Computed values

We ran r2SCAN meta-GGA on MgSn(PO4)2 (C2/m) and found that its κ<sub>L</sub> along the highest-κ direction at 300 K (r2SCAN, BTE) is 10.58 W/m-K. We ran r2SCAN meta-GGA on Ag<sub>2</sub>PdO<sub>3</sub> (R32) (temperature: 300) and found that its κ<sub>L</sub> along the highest-κ direction at 300 K (r2SCAN, BTE) is 2.06 W/m-K, its average lattice thermal conductivity κ<sub>L</sub> at 300 K without isotope scattering (Boltzmann transport equation, r2SCAN) is 2.08 W/m-K, its four-phonon contribution to the total scattering rate of heat-carrying phonons at 300 K (BTE, r2SCAN) is 17.5 %, its cutoff MFP giving half of the total lattice thermal conductivity at 300 K by the BTE with the r2SCAN meta-GGA is 6.8 nm, its lattice thermal conductivity κ<sub>a</sub> at 300 K from r2SCAN BTE calculations is 2.06 W/m-K and its lattice thermal conductivity along the b axis at 300 K (BTE, r2SCAN) is 2.06 W/m-K. When Ba<sub>8</sub>AgP<sub>5</sub> (P2<sub>1</sub>/m) is calculated with r2SCAN+rVV10, the κ<sub>L</sub> along the highest-κ direction at 300 K (r2SCAN, BTE) is 0.95 W/m-K. When Cs2CdSiSe4 (C2/c) (temperature: 300) is calculated with r2SCAN+rVV10, the κ<sub>L</sub> along the highest-κ direction at 300 K (r2SCAN, BTE) is 0.37 W/m-K, the average lattice thermal conductivity κ<sub>L</sub> at 300 K without isotope scattering (Boltzmann transport equation, r2SCAN) is 0.33 W/m-K, the four-phonon contribution to the total scattering rate of heat-carrying phonons at 300 K (BTE, r2SCAN) is 15.4 %, the cutoff MFP giving half of the total lattice thermal conductivity at 300 K by the BTE with the r2SCAN meta-GGA is 14.2 nm, the lattice thermal conductivity κ<sub>a</sub> at 300 K from r2SCAN BTE calculations is 0.37 W/m-K and the lattice thermal conductivity along the b axis at 300 K (BTE, r2SCAN) is 0.36 W/m-K. When wurtzite aluminum phosphide (P6<sub>3</sub>mc) (temperature: 300) is calculated with r2SCAN+rVV10, the κ<sub>L</sub> along the highest-κ direction at 300 K (r2SCAN, BTE) is 97.01 W/m-K, the average lattice thermal conductivity κ<sub>L</sub> at 300 K without isotope scattering (Boltzmann transport equation, r2SCAN) is 94.68 W/m-K, the four-phonon contribution to the total scattering rate of heat-carrying phonons at 300 K (BTE, r2SCAN) is 9.0 %, the cutoff MFP giving half of the total lattice thermal conductivity at 300 K by the BTE with the r2SCAN meta-GGA is 222.3 nm, the lattice thermal conductivity κ<sub>a</sub> at 300 K from r2SCAN BTE calculations is 97.01 W/m-K and the lattice thermal conductivity along the b axis at 300 K (BTE, r2SCAN) is 97.01 W/m-K. Experimentally, AlP (sphalerite, F-43m) has a thermal conductivity of 92 W/(m K) (300 K). We ran r2SCAN meta-GGA on Ru<sub>2</sub>InGa<sub>4</sub>Al (Pnnm) (temperature: 300) and found that its κ<sub>L</sub> along the highest-κ direction at 300 K (r2SCAN, BTE) is 2.73 W/m-K, its average lattice thermal conductivity κ<sub>L</sub> at 300 K without isotope scattering (Boltzmann transport equation, r2SCAN) is 2.51 W/m-K, its four-phonon contribution to the total scattering rate of heat-carrying phonons at 300 K (BTE, r2SCAN) is 12.2 %, its cutoff MFP giving half of the total lattice thermal conductivity at 300 K by the BTE with the r2SCAN meta-GGA is 13.4 nm, its lattice thermal conductivity κ<sub>a</sub> at 300 K from r2SCAN BTE calculations is 2.73 W/m-K and its lattice thermal conductivity along the b axis at 300 K (BTE, r2SCAN) is 2.39 W/m-K. We ran r2SCAN+rVV10 on RbBeP (P63/mmc) (temperature: 300) and found that its κ<sub>L</sub> along the highest-κ direction at 300 K (r2SCAN, BTE) is 16.79 W/m-K, its average lattice thermal conductivity κ<sub>L</sub> at 300 K without isotope scattering (Boltzmann transport equation, r2SCAN) is 12.97 W/m-K, its four-phonon contribution to the total scattering rate of heat-carrying phonons at 300 K (BTE, r2SCAN) is 12.0 %, its cutoff MFP giving half of the total lattice thermal conductivity at 300 K by the BTE with the r2SCAN meta-GGA is 26.8 nm, its lattice thermal conductivity κ<sub>a</sub> at 300 K from r2SCAN BTE calculations is 16.79 W/m-K and its lattice thermal conductivity along the b axis at 300 K (BTE, r2SCAN) is 16.79 W/m-K. When ScGeSbTe<sub>4</sub> (Pnma) is calculated with r2SCAN+rVV10, the κ<sub>L</sub> along the highest-κ direction at 300 K (r2SCAN, BTE) is 2.23 W/m-K.